DFT results

## wz-AlN:Ca,Hf with 16.7% Ca and 16.7% Hf as percentages of all cation sites, (0001) film at -3% biaxial strain, one quasi-random Al32Ca8Hf8N48 cell, uniform polarization reversal through the layered hexagonal structure
r2SCAN+rVV10 results
VTS per cation: 23.74 Å^3
saddle-point c/a ratio: 1.675
computed electronic band gap (at the transition state): 1.84 eV

## amorphous gallium zinc oxide with an atomic Ga:Zn ratio of 1:1, O atom (neighbours Ga at 1.85 Å (which has 4 O), Zn at 1.92 Å (4 O), Zn at 2.04 Å (5 O)), defect-free, quenched sample 2, 1 eV broadening, energy scale calibrated to ZnO's measured peak
r2SCAN with half a core hole results
remark: such values missed their lab check; a learned potential made the glass
oxygen K-edge photoabsorption onset (defined by σ reaching 0.25 Mb): 531.95 eV
centroid energy of the O K-edge absorption spectrum between 528 and 548 eV: 538.83 eV
O K-edge XANES peak energy (peak 1 of 2): 535.9 eV
energy of the 2nd of 2 peaks in the O K-edge XANES: 541.9 eV